## Mn2 O1 S1 in P-6m2, at 10 GPa
WC results
net spin moment: 1.14 Bohr magnetons per atom

## Fe4 Ga2 Lu1 in P4₂/mnm
GGA-PBE results
net spin moment: 1.02 Bohr magnetons per atom